Calculated properties

| Formula | Symmetry | Case | Functional | Remark | Result |
|---|---|---|---|---|---|
| monoclinic ZrO2 | P21/c | Sc on Zr's site next to Ta on Zr's site, charge -1, spin 1/2, about C1 symmetry, nucleus: Zr with 7 O at 2.06 to 2.26 Å, 3.47 Å from the atom with the most spin | HSE06 hybrid DFT | hardly checked against measurements for such a metal; the isotropic part is numerically unsure by about 3 MHz; the isotropic part lacks core polarization | ⁹¹Zr isotropic hyperfine coupling constant -5.52 MHz |
| clean Au(111) | - | ordered monolayer of the carboxylic acid C12H24O2 (R-COOH → RCOO* + ½ H2, R = undecyl), 3.92 molecules per nm², 2 per cell | r²SCAN+rVV10 on rev-vdW-DF2 geometries | this kind of calculation missed its lab check; such changes were mostly too negative; without the herringbone reconstruction | ΔWF upon coating -0.55 eV |
| amorphous 1:4:1 indium-gallium-zinc oxide | - | Zn atom (neighbours O at 1.93, 2.06, 2.08 and 2.10 Å; H at 1.68 Å; nearest metal Ga at 2.96 Å; 1.68 Å from the defect) at an O vacancy holding one H (charge -1; as H on metal; the missing O was bonded to 2 Ga and 1 Zn; nearest metals Ga at 1.5 Å, Ga at 1.5 Å, Zn at 2.1 Å, Zn at 3.5 Å and Zn at 3.6 Å) | LAK ΔSCF on r²SCAN geometries | not checked against measurements; a learned potential made the glass; metals trap two of the electrons, and in HSE06 such forms are almost never as stable as charge +1; without the cell's charged background, about 0.2 eV higher per unit of positive charge | core-electron binding energy shift ΔCEBE of Zn 2p from the Zn mean in the defect-free film -0.65 eV |
| orthorhombic antipolar ZrO2 (space group No. 61, Pbca) containing erbium on 6.25% of its cation sites and charge-balancing oxygen vacancies on 1.56% of its O sites | - | clamped to the polar phase's (001) plane at -2% biaxial strain, in its own lowest orientation, one quasi-random Zr30Er2O63 cell | r²SCAN+rVV10 | not checked against measurements | smallest pseudocubic lattice constant 4.974 Å; b_pc (a_pc ≤ b_pc ≤ c_pc) 5.173 Å; longest pseudocubic lattice parameter 5.281 Å |